Calculated properties

AgCd2InS4 (I-42m), (101) surface, ending in half a plane of Ag over S, from the bulk band edges by HSE06 -> ionization energy 6.46 eV
Pr4NS3Cl3 (10-10) surface (#186), top layer S, then 2 Cl by r²SCAN (remark: 4f levels left out) -> unoccupied surface-state position below the conduction band edge 0.13 eV, tensile surface stress τ averaged over in-plane directions 0.4 N/m
Y2MgHfO6 (P21/c), (010) surface, ending in half a plane of O over half a plane of O and YO, from the bulk band edges by HSE06 -> electron affinity (EA) 1.69 eV
Al6Zr10O (0001) surface (#162), top layer a half-occupied layer of Zr2O, then Zr3Al3 by r²SCAN -> change in distance of the outermost Zr atoms from the slab midplane on relaxation 0.02 Å, change in distance of the outermost O atoms from the slab midplane on relaxation -0.72 Å
KBiP2S7 (P21/c), (100) surface, ending in KS2 over S, from the bulk band edges by HSE06 -> ionization energy 6.12 eV
AgLa3SiS7 (11-20) surface (#173), top layer a half-occupied layer of Ag2Si2S2, then S by r²SCAN -> change in distance of the outermost Ag atoms from the slab midplane on relaxation -0.14 Å, change in distance of the outermost Si atoms from the slab midplane on relaxation -1.00 Å, change in distance of the outermost S atoms from the slab midplane on relaxation -0.22 Å
Al2GdSi2 (0001) surface (#164), top layer Al, then Si by r²SCAN -> m_loc of the uppermost Gd sites 7.12 μB
C14H12Br2N2Pb (2 0 -1) surface (#15), top layer Br (out of HBr), then H, H, H (out of HBr), PbC14N2H6, HBr, H, H, H, H, HBr and PbC14N2H6 by r2SCAN+rVV10 -> change in distance of the outermost Br atoms from the slab midplane on relaxation -1.00 Å
Sc2Rh4InAl (P4/mmm), (001) surface, ending in half a plane of ScIn over 2 Rh by r²SCAN -> surface energy per unit area 2.15 J/m^2
Ni2ZnO4 (#88) by r²SCAN -> E_above_hull 0.0 meV per atom, crystal binding energy relative to isolated atoms 4.44 eV atom⁻¹, mass density 5.99 g/cm^3
hexagonal molybdenum phosphide, lanthanum dissolved at low concentration by r²SCAN (remark: it replaces Mo; with a chemical potential of -1.16 eV for the replaced atom) -> heat of solution ΔH_sol from the pure element 1.55 eV
V3S (#133), manganese dissolved at low concentration by r²SCAN (remark: it replaces S) -> dissolution energy at saturation 0.62 eV, volume change of the host lattice 2.9 Å³ per solute atom
Al10Ge2O19 (0 1 0) surface (#36), top layer AlO2, then Al by r²SCAN -> occupied surface-state energy referenced to the valence band top 0.78 eV, tensile surface stress τ averaged over in-plane directions 0.3 N/m
ordered In0.75Ga0.25P (#215), P vacancy defect, at the allowed chemical potentials that minimize its formation energy by r2SCAN with HSE06 band edges (remark: further charges may be stable) -> formation energy (charge +3, Fermi level at VBM) 1.03 eV, formation energy (charge +2, Fermi level at VBM) 1.29 eV, formation energy (charge +1, Fermi level at VBM) 1.23 eV, formation energy (charge 0, Fermi level at VBM) 2.33 eV, formation energy (charge -1, Fermi level at VBM) 3.39 eV, formation energy (charge -2, Fermi level at VBM) 5.20 eV
KNaGeO3 (Pna21), (110) surface, ending in Na over KO, from the bulk band edges by HSE06 -> electron affinity (EA) 0.60 eV
GeNb3S6 (#193), neutral Ge vacancy defect, Ge-rich by r²SCAN -> E_f 0.37 eV